Calculated properties

[GGA-PBEsol] cubic PuRu2 [Fd-3m]: computed VBM–CBM gap = 0.00 eV; vs experiment: band gap 0 eV (MgCu2 type, metallic, no gap)